DFT results

Sr2TaNbN2O4 in P4bm
functional: HSE12s
remark: doubtful: it includes the strain energy of another functional's geometry
E − E(I4 ordering): -0.147 meV atom⁻¹